Computed values

compound	space group	system	experiment	method	remark	surface energy [J/m^2]
Sc$_{3}$RuAl$_{3}$Sn$_{2}$ intermetallic	P-62m, hexagonal	(10-10) facet, t$_{film}$ = 6.0 Å	-	vdW-DF-cx	doubtful: it includes the strain energy of another functional's geometry	1.41
β-boron oxide (0 1 0)	Cmc2$_{1}$, orthorhombic	t$_{film}$ = 9.2 Å	B2O3 (phase not stated): mean surface energy = 0.096 J/m² (solid)	PET-OMAD-S (machine-learned potential)	-	0.64
Sc$_{2}$AsTe (11-20)	P6$_{3}$/mmc, hexagonal	t$_{film}$ = 5.9 Å	-	PET-MAD-S 1.6 (machine-learned potential)	-	1.12
Fe3Ni	R-3m	(0001) surface, 5.7 Å film	-	r²SCAN+rVV10	-	2.95
TiNiSi-type CoMnGe (0 1 0)	-	t$_{film}$ = 3.7 Å	-	HSE06	doubtful: it includes the strain energy of another functional's geometry	0.93
Ag$_{7}$Cu$_{3}$ intermetallic	P4/mmm, tetragonal	(1 1 0) facet, t$_{film}$ = 8.1 Å	-	HISS	doubtful: it includes the strain energy of another functional's geometry	0.99
Sc$_{4}$Rh$_{2}$Ga intermetallic	R-3m, rhombohedral	(0001) facet, t$_{film}$ = 14.5 Å	-	PBEsol	-	1.12
ZrMoSi	Pnma	(001) surface, 4.1 Å film	-	MACE-MPA-0 (machine-learned potential)	-	2.37
PdAu2Zn6	C2/m	(100) surface, 12.5 Å film	-	PBEsol	-	1.34
CoSr$_{3}$C$_{3}$N$_{3}$ (0001)	P6$_{3}$/m, hexagonal	t$_{film}$ = 5.3 Å	-	r²SCAN+rVV10	-	0.78
strontium silver telluride SrAg$_{2}$Te$_{2}$	P-3m1, trigonal	(10-11) facet, t$_{film}$ = 10.6 Å	-	PET-OMat-S (machine-learned potential)	-	0.15
CsCl-type NpAs	Pm-3m	(110) surface, 12.1 Å film	-	MS-PBEl	doubtful: it includes the strain energy of another functional's geometry	0.92
TaRb$_{3}$Se$_{2}$Po$_{2}$ (1 1 0)	Fmm2, orthorhombic	t$_{film}$ = 17.0 Å	-	LDA	-	0.25
In$_{2}$GeSTe$_{2}$ (1 1 0)	I4mm, tetragonal	t$_{film}$ = 11.8 Å	-	LDA	doubtful: it includes the strain energy of another functional's geometry	0.34
TaSn$_{2}$ intermetallic	P6$_{4}$22, hexagonal	(0001) facet, t$_{film}$ = 9.8 Å	-	r²SCAN	-	1.32
sodium tin selenide Na$_{4}$SnSe$_{4}$	P-42$_{1}$c, tetragonal	(0 0 1) facet, t$_{film}$ = 14.5 Å	-	SCAN	doubtful: it includes the strain energy of another functional's geometry	0.37